First-principles data

Task: estimate the transition-state theory on rev-vdW-DF2//r2SCAN+rVV10 result for the reaction H* + H* → H2(g) (recombinative desorption) at two neighbouring top atoms (Al-H and Ga-H) on H-terminated GaN(0001) (H on 3 of every 4 surface atoms, 1.05 nm² slab cell) (remark: r2SCAN+rVV10 missed its lab check on barriers; the products lie above the transition state).
Answer: log10 of the rate coefficient for crossing the barrier, in s⁻¹, at 700 °C 4.5, log10 of the rate coefficient for crossing the barrier, in s⁻¹, at 900 °C 6.1 and log10 of the rate coefficient for crossing the barrier, in s⁻¹, at 1100 °C 7.2

Task: estimate the transition-state theory on ωB97M-V//r2SCAN+rVV10 result for the reaction H* + H* → H2(g) (recombinative desorption) at two neighbouring top atoms (Si-H and Si-H) on H-covered 4H-SiC(0001) (0.98 nm² cell) (remark: r2SCAN+rVV10 missed its lab check on barriers; a spin crossing wasn't calculated).
Answer: log10 of the rate coefficient for crossing the barrier, in s⁻¹, at 1100 °C 2.1, log10 of the rate coefficient for crossing the barrier, in s⁻¹, at 1350 °C 4.2 and log10 of the rate coefficient for crossing the barrier, in s⁻¹, at 1600 °C 5.7

Task: estimate the transition-state theory on HSE06-D3(BJ)//r2SCAN+rVV10 result for the etch step (*Ge)SiF3 + *Ge-F → *Ge + *Ge + SiF4(g) (SiF4 leaving, with a neighbour's F; once the site has reacted with 2 F2; Ge in place of three of the site's Si neighbours) on Si(100) 2×1 with both atoms of every dimer bearing one F (1.18 nm² surface cell) (remark: r2SCAN+rVV10 missed its lab check on barriers).
Answer: log10 of the rate coefficient for barrier crossing in s⁻¹ at 25 °C 2.5, log10 of the rate coefficient for barrier crossing in s⁻¹ at 250 °C 7.0 and log10 of the rate coefficient for barrier crossing in s⁻¹ at 600 °C 9.4

Task: estimate the transition-state theory on rev-vdW-DF2//r2SCAN+rVV10 result for the reaction O-InMe2* + NH3 → O-InMe(NH2)* + CH4 (co-reactant's ligand exchange; following O-H* + InMe3 → O-InMe2* + CH4; the grafted In is bonded to one O and one OH of the surface) on α-cristobalite SiO2(101) with 4.9 single silanols per nm² (1.63 nm² cell) (remark: r2SCAN+rVV10 missed its lab check on barriers).
Answer: log10 of the rate constant in s⁻¹ from the adsorbed state at 300 °C 2.9 and log10 of the rate constant in s⁻¹ from the adsorbed state at 400 °C 4.2

Task: estimate the transition-state theory on HSE06-D3(BJ)//r2SCAN+rVV10 result for the reaction SiCl2(g) + Cl* → SiCl3* (insertion in a surface bond) at a surface Si atom on Cl-covered Si0.75Ge0.25(001)-2×1, strained to the lattice of Si (−1.0%) (2.36 nm² cell) (remark: not checked against measurements; one random arrangement of the alloy).
Answer: log10 of the rate constant in s⁻¹ from the adsorbed state at 800 °C 10.1 and log10 of the rate constant in s⁻¹ from the adsorbed state at 1000 °C 10.3

Q: What does transition-state theory on r2SCAN+rVV10 give for the reaction Ge2H6(g) → GeH3* + GeH3* (dissociative adsorption; GeH3 goes to the Si atom and GeH3 to the Ge atom) at the two atoms of one dimer (bare Si and bare Ge) on otherwise H-covered Si0.5Ge0.5(001)-2×1, strained to the lattice of Si (−2.0%) (2.36 nm² cell) (remark: this method missed its lab check on barriers; a lower path may exist; one random arrangement of the alloy)?
A: The log10 of the rate constant in s⁻¹ from the adsorbed state at 800 °C is 8.9 and the log10 of the rate constant in s⁻¹ from the adsorbed state at 1000 °C is 9.5.

Q: What does transition-state theory on RPBE//r2SCAN+rVV10 give for the etch step *WF3 + *F → WF4(g) (the W is an adatom, and takes F from the terrace) on W(110) with a terrace F density of 0.9 per nm² (1.13 nm² surface cell) (remark: not checked against measurements; the products lie above the transition state)?
A: The log10 of the rate coefficient for barrier crossing in s⁻¹ at 25 °C is -4.1, the log10 of the rate coefficient for barrier crossing in s⁻¹ at 250 °C is 3.2 and the log10 of the rate coefficient for barrier crossing in s⁻¹ at 600 °C is 7.1.

Task: estimate the transition-state theory on ωB97M-V//r2SCAN+rVV10 result for the reaction N-H* + SiCl4 → N-SiCl3* + HCl (first ligand exchange) on beta-Si<sub>3</sub>N<sub>4</sub> (0001) surface, 6.0 NH<sub>2</sub>/nm² + 6.0 NH/nm² (1.50 nm² surface cell) (remark: r2SCAN+rVV10 missed its lab check on barriers; a lower path may exist).
Answer: log10 of the rate constant in s⁻¹ from the adsorbed state at 300 °C 11.4 and log10 of the rate constant in s⁻¹ from the adsorbed state at 400 °C 11.6

Q: What does transition-state theory on r2SCAN+rVV10 give for the reaction NH3 → NH2* + H* (dissociative adsorption) on bare α-Al<sub>2</sub>O<sub>3</sub> surface with (0001) orientation (1.37 nm² surface cell) (remark: this method missed its lab check on barriers)?
A: The log10 of the rate constant in s⁻¹ from the adsorbed state at 100 °C is 0.6, the log10 of the rate constant in s⁻¹ from the adsorbed state at 200 °C is 2.8, the log10 of the rate constant in s⁻¹ from the adsorbed state at 300 °C is 4.3 and the log10 of the rate constant in s⁻¹ from the adsorbed state at 400 °C is 5.4.

Q: What does transition-state theory on rev-vdW-DF2//r2SCAN+rVV10 give for the reaction NH2* + H* → NH3(g) (recombinative desorption) at two neighbouring top atoms (Ga-NH2 and Ga-H) on otherwise H-covered GaN(0001), with one Sc atom in the nearest like top site that isn't bonded to the site (H on three top atoms in four, 1.05 nm² cell) (remark: r2SCAN+rVV10 missed its lab check on barriers; the products lie above the transition state; the surface rearranged as it relaxed)?
A: The log10 of the rate coefficient for crossing the barrier, in s⁻¹, at 700 °C is 3.1, the log10 of the rate coefficient for crossing the barrier, in s⁻¹, at 900 °C is 4.9 and the log10 of the rate coefficient for crossing the barrier, in s⁻¹, at 1100 °C is 6.2.

Q: What does transition-state theory on ωB97M-V//r2SCAN+rVV10 give for the reaction Ga(CH3)2* → GaCH3* + CH3* (decomposition of an adsorbed fragment; the group's CH3 moves to a surface Ga atom that is three or more bonds from its site, and its Ga atom bonds to a surface N atom that is two bonds from its site) at two bonded surface atoms (Ga-H and N-Ga(CH3)2) on GaN (10-10) surface, otherwise clean (1.32 nm² surface cell) (remark: r2SCAN+rVV10 missed its lab check on barriers)?
A: The log10 of the rate coefficient for crossing the barrier, in s⁻¹, at 700 °C is 11.1, the log10 of the rate coefficient for crossing the barrier, in s⁻¹, at 900 °C is 11.2 and the log10 of the rate coefficient for crossing the barrier, in s⁻¹, at 1100 °C is 11.4.

Task: estimate the transition-state theory on r2SCAN+rVV10 result for the reaction C5H5* + H* → CpH (ligand's removal by adsorbed hydrogen; following CpH → C5H5* + H*) on bare Mo(110) surface (1.12 nm² surface cell) (remark: not checked against measurements; the products lie above the transition state).
Answer: log10 of the rate coefficient for crossing the barrier, in s⁻¹, at 100 °C 0.0, log10 of the rate coefficient for crossing the barrier, in s⁻¹, at 200 °C 2.8, log10 of the rate coefficient for crossing the barrier, in s⁻¹, at 300 °C 4.7 and log10 of the rate coefficient for crossing the barrier, in s⁻¹, at 400 °C 6.0

Task: estimate the transition-state theory on r2SCAN+rVV10 result for the etch step *Cu + *Cl → CuCl(g) (the Cu is an adatom, and takes Cl from the terrace) on Cu(111) with a terrace Cl density of 1.1 per nm² (0.88 nm² surface cell) (remark: not checked against measurements; a higher saddle may lie on the way; the products lie above the transition state).
Answer: log10 of the rate coefficient for barrier crossing in s⁻¹ at 25 °C 10.0, log10 of the rate coefficient for barrier crossing in s⁻¹ at 250 °C 11.0 and log10 of the rate coefficient for barrier crossing in s⁻¹ at 600 °C 11.6

Task: estimate the transition-state theory on HSE06-D3(BJ)//r2SCAN+rVV10 result for the reaction N-H* + N-AlEt2* → (N)2AlEt* + C2H6 (later ligand exchange; following N-H* + AlEt3 → N-AlEt2* + C2H6; the grafted Al is bonded to one N and one NH2 of the surface) on NH<sub>2</sub>- and H-covered AlN(10-10), each outermost Al bearing one NH<sub>2</sub> and each outermost N one H (0.93 nm² surface cell) (remark: r2SCAN+rVV10 missed its lab check on barriers; a higher saddle may lie on the way; a lower path may exist).
Answer: log10 of the rate coefficient for crossing the barrier, in s⁻¹, at 100 °C -5.2, log10 of the rate coefficient for crossing the barrier, in s⁻¹, at 200 °C -1.4, log10 of the rate coefficient for crossing the barrier, in s⁻¹, at 300 °C 1.1 and log10 of the rate coefficient for crossing the barrier, in s⁻¹, at 400 °C 2.8

Task: estimate the transition-state theory on r2SCAN+rVV10 result for the etch step (*Ge)3GeH + H2O(g) + NH3(g) → (*Ge)3Ge(OH) + H2(g) + NH3(g) (H2O replacing H, with NH3 as the proton's relay) on Ge(111) with a single hydrogen atom chemisorbed on each first-layer germanium atom (1.25 nm² surface cell) (remark: this method missed its lab check on barriers).
Answer: log10 of the rate constant in s⁻¹ for reaction from the adsorbed state at 25 °C -10.0, log10 of the rate constant in s⁻¹ for reaction from the adsorbed state at 250 °C -1.3 and log10 of the rate constant in s⁻¹ for reaction from the adsorbed state at 600 °C 3.3

Task: estimate the transition-state theory on rev-vdW-DF2//r2SCAN+rVV10 result for the etch step *RuO2Cl + *Cl → RuO2Cl2(g) (the Ru is an adatom, and takes Cl from the terrace) on Ru(0001) with a terrace Cl density of 6.0 per nm² (1.01 nm² surface cell) (remark: not checked against measurements; its electronic state is in doubt; the products lie above the transition state; the saddle may be that of another motion).
Answer: log10 of the rate coefficient for barrier crossing in s⁻¹ at 25 °C 10.7, log10 of the rate coefficient for barrier crossing in s⁻¹ at 250 °C 11.4 and log10 of the rate coefficient for barrier crossing in s⁻¹ at 600 °C 11.8